Q: What does r2SCAN+rVV10 give for the (11-1) surface of two-layer pseudowollastonite (CaSiO3) [C2/c]?
A: The surface energy per unit area is 1.08 J m-2.

Q: What does r2SCAN give for AgBiMnTeO₆ (110) [P2₁] (remark: may be polar)?
A: The surface energy per unit area is 0.55 J m-2.